Simulation summary

r2SCAN with semicore states predicts that a Ga atom (bonded to 5 O at 1.86 to 2.18 Å) in a-InGaZnO4 obtained at a quenching rate of 270 K ps⁻¹ (defect-free, quenched sample 7) (remark: such values missed their lab check; a learned potential made the glass) has a ⁷¹Ga QCC (C_Q) of -17.9 MHz.
RPBE + transition-state theory with r2SCAN vibrations predicts that tetragonal Al3Zr (I4/mmm) (0.2 at.% excess Al, D023 structure) (remark: the same calculation in r2SCAN missed its lab check on diffusion in compounds; a lower path may exist) has an Ea of Zr net-transport diffusivity (not tracer) at 300 °C, ∥ c of 4.49 eV, a log₁₀ of the c-axis Zr diffusivity for net mass transport (not the tracer diffusivity) in cm²/s at 100 °C of -60.9, a log₁₀ of the c-axis Zr diffusivity for net mass transport (not the tracer diffusivity) in cm²/s at 300 °C of -39.7 and a log₁₀ of the c-axis Zr diffusivity for net mass transport (not the tracer diffusivity) in cm²/s at 400 °C of -33.9.